| formula | space group | case | functional | result |
|---|---|---|---|---|
| orthorhombic PbZrO3 | #55 | Na-for-Pb substitution | r2SCAN, against HSE06's band edges | defect's acceptor level, above the valence-band top 0.34 eV; defect's deepest level, from the nearer band edge 0.34 eV |
| Ca(OH)2-II | - | - | an estimate of Ce³⁺'s light (r2SCAN+U ΔSCF and a learned potential's force constants, scaled to measurement) | estimated energy of Ce³⁺'s 5d-4f emission 3.24 eV |
| Ag2HgSnSe4 | Pmn21 | (010) surface | r2SCAN+rVV10 | surface energy 0.2 J/m² |
| trigonal Ca7Ag16GaTe16 | #164 | - | HSEsol | computed band gap 0.0 eV |